DFT results

Formula & Space group & Case & Theory & Remark & Result \\
\hline
cubic tungsten trioxide & - & iridium-on-tungsten substitution, substituted fraction x = 1/8 & DFT-r2SCAN & - & cell length a 3.790 angstrom; relative change in mean atomic volume -0.465 % \\
Fe5Al2 & R-3m & (10-11) surface, 10.2 Å film & HSEsol & - & net magnetic moment μ 1.89 Bohr magnetons per atom \\
(110) tetragonal Sr₂Ca₂Mg surface & I4/mmm & 8.8-Å-thick slab & DFT-r2SCAN & - & average nearest-neighbor distance 3.646 angstrom; slab thickness d between the centres of the outermost atoms 5.982 angstrom; shortest interatomic distance 3.497 angstrom \\
cubic RhPtGe & F4̄3m & neutral rhodium antisite on the germanium site, relative to the pure elements, supercell of 24 atoms & r2SCAN+rVV10+SOC & - & formation energy 3.68 eV \\
(001) monoclinic NaO₄I surface & C2/c & 8.8-Å-thick slab & DFT-HSE06 & - & computed minimum vertical band gap 4.165 eV \\
Sr4Mg3Zn2 & C2/m & (110) surface, 12.8 Å film & DFT-r2SCAN & - & density of electronic states g(E) within roughly 0.2 eV on either side of the Fermi level 0.864 states/eV per atom \\
(110) monoclinic Pb₂CdSeTe₂ surface & C2/m & 8.3-Å-thick slab & TPSS & - & EA 3.43 eV \\
(112̄0) rhombohedral Y₂SiSe surface & R3̄m & 6.1-Å-thick slab & mBEEF & doubtful: it includes the strain energy of another functional's geometry & E_surf 1.35 J/m2 \\
tetragonal CaZn₂Si₂ & I4/mmm & arsenic-on-silicon substitution, substituted fraction x = 1/10 & DFT-r2SCAN & - & density of electronic states g(E) within roughly 0.4 eV on either side of the Fermi level 0.251 states/eV per atom \\
HfZrS₂Te₂ & - & neutral hafnium antisite on the tellurium site (next to 1 Hf and 2 Zr) in a sheet, 36-atom supercell & DFT-r2SCAN & - & thickness between the outermost atoms 4.042 angstrom; average outward breathing displacement of the defect's nearest neighbours 0.222 angstrom; maximum change in position of a host atom 0.836 angstrom \\
orthorhombic TaTiFe & Imma & - & DFT-PBEsol & - & net magnetic moment μ 0.14 Bohr magnetons per atom \\
tetragonal Ir₂Ni₄GaSi & P4̄m2 & tin-on-silicon substitution, substituted fraction x = 1/4 & DFT-r2SCAN & - & cell length a 3.802 angstrom; c-axis length 6.805 angstrom; average of the 12 shortest interatomic distances from the doping site 2.638 angstrom; relative change in mean atomic volume 2.198 % \\
orthorhombic Ca₄Cu₃Al & Pmm2 & platinum-on-copper substitution (site 1 of 3), substituted fraction x = 1/12 & BEEF-vdW & doubtful: it includes the strain energy of another functional's geometry & substitution energy -1.79 eV \\
(010) orthorhombic ordered Mg₀.₂Zn₀.₈O surface & Immm & 8.5-Å-thick slab & DFT-HSE06 & - & average nearest-neighbor distance 2.113 angstrom; slab thickness d between the centres of the outermost atoms 6.430 angstrom; shortest interatomic distance 2.061 angstrom \\
cubic VInF₃ & Pm3̄m & - & SOGGA & - & largest on-site spin moment 2.593 Bohr magnetons \\
RbAg₂Cl₃ & - & (010) slab, thickness ≈ 8 Å, indices referred to the ordered cell, Au substituted for the outermost Ag & HISS & - & VBM depth below vacuum 6.17 eV \\
tetragonal In₈Se & I4/mmm & - & PET-OMAD-S (machine-learned potential) & without LO-TO splitting & highest Γ-point phonon frequency 103 cm^-1 \\
Ti4C2AsP & P-6m2 & neutral Ti interstitial, 32-atom cell & AM05 & - & density of electronic states g(E) within roughly 0.4 eV on either side of the Fermi level 0.446 states/eV per atom \\
W2MoS4Te2 & Cm & sheet, 1 layer & r2SCAN+D3(BJ) & - & energy of cleavage 0.48 J/m2 \\
(100) tetragonal MoCo₂Ni surface & I4̄m2 & 3.5-Å-thick slab & DFT-PBEsol & - & E_surf 3.04 J/m2 \\
monoclinic CuTi₂O₅ & C2/c & neutral titanium self-interstitial, 32-atom supercell & DFT (LDA) & - & cell spin magnetic moment 0.000 Bohr magnetons; largest on-site spin moment 0.000 Bohr magnetons \\
orthorhombic YZr₃N₄ & Cmmm & neutral zirconium vacancy (site 1 of 2), relative to the pure elements, supercell of 32 atoms & DFT (LDA) & doubtful: it includes the strain energy of another functional's geometry & formation energy 5.26 eV \\
TiMoN & P4/nmm & Sb substituting for Mo, 1 in 8 & BEEF-vdW & - & density of electronic states g(E) within roughly 0.4 eV on either side of the Fermi level 0.613 states/eV per atom \\
rhombohedral La₂Ir₃Ga & R3̄m & - & DFT-r2SCAN & - & cell length a 5.707 angstrom; c-axis length 12.22 angstrom \\
tetragonal Au₅AgGa₂ & I4/mcm & neutral gold vacancy (6-fold site), 32-atom supercell & DFT-HSE06 & - & density of electronic states g(E) within roughly 0.4 eV on either side of the Fermi level 0.220 states/eV per atom \\
orthorhombic Ti₄AgIn₃ & Fmmm & cadmium-on-indium substitution (next to 4 Ag and 8 Ti), substituted fraction x = 1/12 & DFT-r2SCAN & - & substitution energy 0.64 eV \\
monoclinic In₄GaP₂As₃ & C2 & - & DFT-PBEsol & - & G_VRH 31.58 GPa; E_Hill 81.10 GPa; ν (Hill average) 0.284; Vickers hardness predicted by an empirical model 4.768 GPa; longitudinal wave velocity of the polycrystalline aggregate 4.467 km s⁻¹; transverse sound velocity v_t of the polycrystalline aggregate 2.453 km s⁻¹ \\
cubic Ti₆PtSn & Pm3̄ & neutral platinum vacancy, relative to the pure elements, supercell of 32 atoms & r2SCAN+SOC & - & formation energy 5.74 eV \\
Ba2PtAuAl4 & Amm2 & - & DFT-PBEsol & - & Debye temperature (elastic) 242.8 K \\
cubic Cs₂MoBr₆ & Fm3̄m & - & r2SCAN+rVV10 & - & density of electronic states g(E) within roughly 0.4 eV on either side of the Fermi level 0.429 states/eV per atom; spin polarization around the Fermi energy 99.86 %; largest on-site spin moment 1.705 Bohr magnetons \\
α-magnesium nitride & - & ruthenium-on-magnesium substitution, substituted fraction x = 1/24 & PET-OMAD-S+D3(BJ) (machine-learned potential) & - & substitution energy 4.78 eV \\
SrGa2Al & Pnma & (001) surface, 5.7 Å film & DFT-PBEsol & doubtful & work function 3.47 eV \\